Calculated properties

With r2SCAN, we obtain for the hexagonal AlN2Zr3(10-12) surface (space group P6_3/mmc) a surface energy of 1.87 J/m2.

Calculations on the orthorhombic GaHf3O(010) surface (space group Cmcm) with PBEsol yield a surface energy of 1.70 J/m2.

With r2SCAN, we obtain for the (130) surface of TbMn4Si2 (space group Cmmm) a surface energy of 1.56 J/m2.

With r²SCAN+rVV10, we obtain for the rhombohedral Cd4NaP3(0001) surface (space group R-3m) (remark: may be polar) a surface energy of 0.61 J/m2.